First-principles data

According to ωB97M-V//r²SCAN+rVV10, the reaction Ge2H5* → GeH* + GeH4(g) (elimination from an adsorbed fragment; the group's GeH3 leaves with one of its own H atoms) at the two atoms of one dimer (Ge-Ge2H5 and Ge-H) on otherwise H-terminated Si(001)-(2×1) (cell cross-section 2.36 nm² parallel to the surface) (remark: not checked against measurements) has an overall reaction energy, products separated of 1.64 eV, a surface reaction energy excluding product desorption of 1.34 eV and an energy cost of desorbing the gaseous product from the surface of 0.30 eV.
According to rev-vdW-DF2, the migration of CH₃C(O)CHC(CH₂)O from adsorbed Ni(CH₃C(O)CHC(CH₂)O)(acac) onto the Ni/Si-terminated NiSi(111) surface to leave adsorbed Ni(acac) (acac: acetylacetonate) (remark: this method puts whole depositions too far uphill; close to its periodic image, so may depend on the cell's size) has a reaction energy for separately adsorbed reactants and products of -1.06 eV.
According to optB88-vdW//rev-vdW-DF2, acac* + NH₃* → Hacac* + NH₂* on Ru(101̄5) (Hacac: acetylacetone (enol), acac: acetylacetonate) (remark: not checked against measurements) has a reaction energy for separately adsorbed reactants and products of 0.06 eV.
According to optB88-vdW//r²SCAN+rVV10, the reaction [C4H10O3P]* + Mo(PhEt)2 → [C4H10O3P]Mo(PhEt)* + PhEt (Mo(PhEt)2 = bis(ethylbenzene)molybdenum) at a full inhibitor layer of butylphosphonic acid (bound by BuPO3H2 + OH* → PC4H10O3* + H2O; 5.4 per nm²), less one molecule per cell, on non-crystalline Al₂O₃ with 7.2 surface OH groups per square nanometer (cell footprint 1.11 nm²) (remark: not checked against measurements; one patch of a glass that a learned potential made; the reference layer relaxed to a lower form; the separated products may be too high; the slab has a lower form) has a reaction energy from the separated reactants to the separated products of 2.03 eV.
According to optB88-vdW//rev-vdW-DF2, CH₂CCHCCH* -> CHCCHCCH* + H* on PtSi(011) with Si termination, in the b < a < c setting (remark: not checked against measurements) has a reaction energy for separately adsorbed reactants and products of 0.17 eV.
According to RPBE//r²SCAN+rVV10, the reaction toluidine → C7H8N* + H* (by C-H scission; toluidine = p-toluidine) on bare Mo(110) (1.12 nm² cell) (remark: not checked against measurements) has a ΔE_rxn (separated reactants → adsorbed products, surface annealed) of -1.63 eV.
At the rev-vdW-DF2//r²SCAN+rVV10 level, the reaction RuCp2 → C10H9Ru* + H* (by C-H scission, on the surface's metal atoms; RuCp2 = bis(cyclopentadienyl)ruthenium) at a full inhibitor layer of trimethoxy(propyl)silane (bound by Si(nPr)(OMe)3 → SiC5H13O2* + CH3O*; 1.7 per nm²), less one molecule per cell, on clean TiN (100) facet (cell footprint 1.78 nm²) (remark: not checked against measurements; other bonds change too) shows an E(adsorbed products) − E(separated reactants) of 0.11 eV.
At the optB88-vdW//rev-vdW-DF2 level, the reaction Mo(NH2)Cl* → MoCl* + NH2* on Mo/N-terminated β-Mo2N(001) (remark: this method puts whole depositions too far uphill; the program warned about an electronic state) shows a reaction energy for separately adsorbed reactants and products of 0.73 eV.